DFT results

ordered W0.5Mo0.5Pt (No. 25); PBEsol; formation energy -0.32 eV/atom
Fe2SbCl, sheet; vdW-DF-cx (remark: doubtful); E_vac − E_F 5.01 eV
ordered Hg0.5Zn0.5S0.5Te0.5 (No. 25), biaxial ε_∥ = -0.8%, (001) plane; Stillinger-Weber (force field); volume 26.3 Å³ per atom
ideal β-cristobalite germanium dioxide (No. 227); LDA (remark: doubtful); nearest-neighbor distance averaged over all atoms 1.722 Å; lattice parameter along the a axis 7.953 Å; ⟨d⟩ from the Ge site to its 4 NNs 1.722 Å